DFT results

Ni3SnP6 [C2/c] | a learned potential, which relaxed it where DFT didn't | volume, as a learned potential alone relaxes it 16.32 Å³ per atom | formation energy, as a learned potential alone relaxes it -0.255 eV per atom | energy above rivals, as a learned potential alone relaxes it 133 meV per atom
CaNaN [F-43m] | a learned potential, which relaxed it where DFT didn't | volume, as a learned potential alone relaxes it 16.35 Å³ per atom | formation energy, as a learned potential alone relaxes it -0.376 eV per atom | energy above rivals, as a learned potential alone relaxes it 101 meV per atom
Pd7Cs3P5 [Cm] | the learned potential PET-MAD, at its own relaxed structure and not DFT's | volume, as a learned potential alone relaxes it 25.59 Å³ per atom | formation energy, as a learned potential alone relaxes it -0.536 eV per atom | energy above rivals, as a learned potential alone relaxes it 59 meV per atom
AcCs2Te2 [R-3m] | the learned potential PET-MAD, at its own relaxed structure and not DFT's | volume, as a learned potential alone relaxes it 56.01 Å³ per atom | formation energy, as a learned potential alone relaxes it -1.403 eV per atom | energy above rivals, as a learned potential alone relaxes it 56 meV per atom
Be3EuCaO5 [P1] | the learned potential PET-OMATPES, at its own relaxed structure and not DFT's | volume, as a learned potential alone relaxes it 11.44 Å³ per atom | formation energy, as a learned potential alone relaxes it -2.851 eV per atom | energy above rivals, as a learned potential alone relaxes it 202 meV per atom
W2Ca4Li2O11 [P1] | the learned potential PET-MAD, at its own relaxed structure and not DFT's | volume, as a learned potential alone relaxes it 12.55 Å³ per atom | formation energy, as a learned potential alone relaxes it -2.802 eV per atom | energy above rivals, as a learned potential alone relaxes it 73 meV per atom
MoMn2F7 [C2/m] | the learned potential PET-OMATPES, at its own relaxed structure and not DFT's | volume, as a learned potential alone relaxes it 15.19 Å³ per atom | formation energy, as a learned potential alone relaxes it -2.741 eV per atom | energy above rivals, as a learned potential alone relaxes it 51 meV per atom
YO2H2I [P4mm] | a learned potential, which relaxed it where DFT didn't | volume, as a learned potential alone relaxes it 16.75 Å³ per atom | formation energy, as a learned potential alone relaxes it -1.974 eV per atom | energy above rivals, as a learned potential alone relaxes it 143 meV per atom
TiMn2O6 [P1] | a learned potential, which relaxed it where DFT didn't | volume, as a learned potential alone relaxes it 9.67 Å³ per atom | formation energy, as a learned potential alone relaxes it -2.271 eV per atom | energy above rivals, as a learned potential alone relaxes it 39 meV per atom
GaSbTeBr4 [P-1] | the learned potential PET-MAD, at its own relaxed structure and not DFT's | volume, as a learned potential alone relaxes it 37.52 Å³ per atom | formation energy, as a learned potential alone relaxes it -0.683 eV per atom | energy above rivals, as a learned potential alone relaxes it 28 meV per atom
MnK2As2 [Ibam] | the learned potential PET-OMATPES, at its own relaxed structure and not DFT's | volume, as a learned potential alone relaxes it 30.04 Å³ per atom | formation energy, as a learned potential alone relaxes it -0.598 eV per atom | energy above rivals, as a learned potential alone relaxes it 39 meV per atom
SmAg2Sn2 [P4/nmm] | a learned potential, which relaxed it where DFT didn't | volume, as a learned potential alone relaxes it 23.27 Å³ per atom | formation energy, as a learned potential alone relaxes it -0.389 eV per atom | energy above rivals, as a learned potential alone relaxes it 70 meV per atom
RbCaZrF7 [C2/c] | the learned potential PET-MAD, at its own relaxed structure and not DFT's | volume, as a learned potential alone relaxes it 14.63 Å³ per atom | formation energy, as a learned potential alone relaxes it -3.970 eV per atom | energy above rivals, as a learned potential alone relaxes it 8 meV per atom
Fe5Na2O8 [P2/m] | a learned potential, which relaxed it where DFT didn't | volume, as a learned potential alone relaxes it 10.52 Å³ per atom | formation energy, as a learned potential alone relaxes it -1.721 eV per atom | energy above rivals, as a learned potential alone relaxes it 55 meV per atom
FeNiAsO5 [C2/c] | a learned potential, which relaxed it where DFT didn't | volume, as a learned potential alone relaxes it 11.52 Å³ per atom | formation energy, as a learned potential alone relaxes it -1.531 eV per atom | energy above rivals, as a learned potential alone relaxes it 26 meV per atom
Cu5La2O8 [P4/mmm] | a learned potential, which relaxed it where DFT didn't | volume, as a learned potential alone relaxes it 13.84 Å³ per atom | formation energy, as a learned potential alone relaxes it -1.556 eV per atom | energy above rivals, as a learned potential alone relaxes it 217 meV per atom
Cr2S2Cl [Pnma] | a learned potential, which relaxed it where DFT didn't | volume, as a learned potential alone relaxes it 18.39 Å³ per atom | formation energy, as a learned potential alone relaxes it -0.967 eV per atom | energy above rivals, as a learned potential alone relaxes it 60 meV per atom
RbMn2SbSe [I4mm] | a learned potential, which relaxed it where DFT didn't | volume, as a learned potential alone relaxes it 28.42 Å³ per atom | formation energy, as a learned potential alone relaxes it -0.657 eV per atom | energy above rivals, as a learned potential alone relaxes it 40 meV per atom
Li2MnIrO6 [R3] | a learned potential, which relaxed it where DFT didn't | volume, as a learned potential alone relaxes it 9.14 Å³ per atom | formation energy, as a learned potential alone relaxes it -1.470 eV per atom | energy above rivals, as a learned potential alone relaxes it 132 meV per atom
Cu3Ir3Cr2 [P-6m2] | a learned potential, which relaxed it where DFT didn't | volume, as a learned potential alone relaxes it 12.77 Å³ per atom | formation energy, as a learned potential alone relaxes it -0.086 eV per atom | energy above rivals, as a learned potential alone relaxes it 59 meV per atom
K3RhO3 [P-1] | a learned potential, which relaxed it where DFT didn't | volume, as a learned potential alone relaxes it 17.73 Å³ per atom | formation energy, as a learned potential alone relaxes it -1.245 eV per atom | energy above rivals, as a learned potential alone relaxes it 7 meV per atom
Nb3MgO6 [Immm] | a learned potential, which relaxed it where DFT didn't | volume, as a learned potential alone relaxes it 11.42 Å³ per atom | formation energy, as a learned potential alone relaxes it -2.706 eV per atom | energy above rivals, as a learned potential alone relaxes it 68 meV per atom
ordered K0.5Li0.5N3 [C2/m] | a learned potential, which relaxed it where DFT didn't | volume, as a learned potential alone relaxes it 14.31 Å³ per atom | formation energy, as a learned potential alone relaxes it 0.023 eV per atom | energy above rivals, as a learned potential alone relaxes it 121 meV per atom
Mn2P [P4/nmm] | a learned potential, which relaxed it where DFT didn't | volume, as a learned potential alone relaxes it 12.47 Å³ per atom | formation energy, as a learned potential alone relaxes it -0.476 eV per atom | energy above rivals, as a learned potential alone relaxes it 62 meV per atom
NiMnAs [P6_3mc] | a learned potential, which relaxed it where DFT didn't | volume, as a learned potential alone relaxes it 14.08 Å³ per atom | formation energy, as a learned potential alone relaxes it -0.354 eV per atom | energy above rivals, as a learned potential alone relaxes it 57 meV per atom
Ru4Mg5Nd [P4/m] | the learned potential PET-OMat, at its own relaxed structure and not DFT's | volume, as a learned potential alone relaxes it 17.52 Å³ per atom | formation energy, as a learned potential alone relaxes it 0.105 eV per atom | energy above rivals, as a learned potential alone relaxes it 194 meV per atom
Pb4P2S9 [P1] | a learned potential, which relaxed it where DFT didn't | volume, as a learned potential alone relaxes it 25.55 Å³ per atom | formation energy, as a learned potential alone relaxes it -0.376 eV per atom | energy above rivals, as a learned potential alone relaxes it 90 meV per atom
PdK3O3 [P-1] | a learned potential, which relaxed it where DFT didn't | volume, as a learned potential alone relaxes it 17.57 Å³ per atom | formation energy, as a learned potential alone relaxes it -1.158 eV per atom | energy above rivals, as a learned potential alone relaxes it 65 meV per atom
Co3Ta7B6P2 [P6/mmm] | a learned potential, which relaxed it where DFT didn't | volume, as a learned potential alone relaxes it 11.34 Å³ per atom | formation energy, as a learned potential alone relaxes it -0.716 eV per atom | energy above rivals, as a learned potential alone relaxes it 98 meV per atom
VTiN2 [R-3m] | a learned potential, which relaxed it where DFT didn't | volume, as a learned potential alone relaxes it 9.03 Å³ per atom | formation energy, as a learned potential alone relaxes it -1.433 eV per atom | energy above rivals, as a learned potential alone relaxes it 63 meV per atom
BaPt2O4 [C2/m] | a learned potential, which relaxed it where DFT didn't | volume, as a learned potential alone relaxes it 15.56 Å³ per atom | formation energy, as a learned potential alone relaxes it -1.327 eV per atom | energy above rivals, as a learned potential alone relaxes it 61 meV per atom
Al2Fe9Zr8 [P-6m2] | the learned potential PET-OMATPES, at its own relaxed structure and not DFT's | volume, as a learned potential alone relaxes it 16.17 Å³ per atom | formation energy, as a learned potential alone relaxes it -0.193 eV per atom | energy above rivals, as a learned potential alone relaxes it 86 meV per atom